Computed values

We ran PBEsol+D3 on Sn substituting for As (site 3 of 3) in Ga2AsSb (space group Pmm2) (8.33% Sn) and found that its theoretical electronic gap between occupied and empty levels is 0.000 eV.
We ran DFT-PBE on Mg3ZnO4 (space group R-3m) and found that its lattice parameter along the a axis is 3.025 Å and its length of lattice vector c is 29.57 Å.
We ran revPBE on the (11$\bar{2}$0) facet of niccolite (NiAs) (5.5 Å film) and found that its DOS within ~0.4 eV of E$_F$ is 0.667 states/eV per atom.
When the (110) surface of TaW3 (space group Fm-3m) (9.0 Å film) is calculated with DFT-PBE (remark: doubtful), the DOS within ~0.2 eV of E$_F$ is 0.693 states/eV per atom.
We ran PET-MAD-S 1.6 (machine-learned potential) on the InAlSb$_2$(11$\bar{2}$0) surface (space group P3m1) (9.1 Å film) and found that its E$_{surf}$ is 0.5 J/m².
When Sr substituting for Sc (site 2 of 2) in YSc2AlN4 (space group P2/m) (1 in 8) is calculated with DFT-PBE, the mean distance between the dopant and its 6 nearest neighbours is 2.518 Å.
We ran DFT-PBE on the NiAs-type CrSb(11$\bar{2}$0) surface (8.0 Å film) and found that its magnetic moment is 1.5 Bohr magnetons per atom.
We ran PET-OMAD-S (machine-learned potential) on the Heusler LiAg$_2$Sn(110) surface (9.3 Å film) and found that its E$_{surf}$ is 0.7 J/m².